DFT results

Task: estimate the DFT (PBE) result for a (110)-oriented surface of B2 ScRu (#221) (film thickness 9.1 Å).
Answer: work function Φ 3.99 eV

Task: estimate the PBE+D3(BJ) result for YTaBr2Cl6 (#1).
Answer: alloy formation enthalpy from the P2 parent compounds YTaCl8 and YTaBr8 1.599 meV atom⁻¹

Task: estimate the WC result for PdPtTe2 (#6) (remark: doubtful: it includes the strain energy of another functional's geometry).
Answer: ΔHf -0.25 eV/atom

Q: What does HSE06 hybrid DFT give for a neutral S-on-Hg antisite in HgCd3S3Se (P3m1) (32-atom cell)?
A: The calculated max. energy gap near EF is 1.519 eV and the calculated electronic gap between occupied and empty levels is 1.519 eV.

Q: What does HSE06@PBE give for a neutral O-site vacancy (site 4 of 6) in CdZn2O3 (#156) (36-atom supercell)?
A: The calculated max. energy gap near EF is 1.234 eV and the calculated electronic gap between occupied and empty levels is 1.234 eV.

Task: estimate the WC result for the (110) surface of 3C-SiC (F-43m) (9.2 Å film, hydrogen-capped).
Answer: calculated direct band gap 1.947 eV
In experiments on bulk SiC (cubic, F-43m), the smallest direct gap is 6.0 eV (300 K).

Task: estimate the PET-OMAD-S (machine-learned potential) result for an In-on-Si substitution in WSiC2 (#186) (1 in every 8 substituted).
Answer: substitution energy 2.61 eV

Q: What does revPBE+D3(BJ) give for ordered CaCd3Si0.5Ge0.5 (#99)?
A: The average DOS within approximately ±0.4 eV of the Fermi level is 0.385 states/eV per atom.

Task: estimate the r2SCAN meta-GGA result for scheelite-type LuVO4.
Answer: lattice parameter a 4.983 Å, cell length c 11.01 Å, density ρ 7.047 g/cm3, mean distance to the closest neighbouring atom 1.825 Å and average distance from Lu to its 8 nearest neighbors 2.324 Å
Experiment gives LuVO4 (zircon type, I41/amd) a density of 6.23 g/cm³.

Task: estimate the HSE06 hybrid DFT result for a (110)-oriented surface of Ti2N2O (#36) (film thickness 20.8 Å) (remark: doubtful: the cells may differ in a second way, such as a distortion that only some of them made, so their differences needn't come from the stated change).
Answer: calculated band-gap energy 2.00 eV

Q: What does PET-MAD-S 1.6+D3(BJ) (machine-learned potential) give for a neutral Te vacancy in trigonal Te (#154) (referenced to the elemental phases, 27 atoms per supercell, biaxial ε∥ = +1.6% in (0001))?
A: The E_form is 1.02 eV.
Experiment gives Te (P3121) a vacancy formation energy of 0.8 eV (single crystal, approximate, from quenched-in acceptor concentration attributed to vacancies, quenching).

Q: What does DFT (PBEsol) give for the (11-20) surface of CdCuSe2 (R3m) (6.0 Å film)?
A: The mean distance to the closest neighbouring atom is 2.389 Å, the slab thickness d between the centres of the outermost atoms is 4.789 Å and the smallest interatomic separation is 2.299 Å.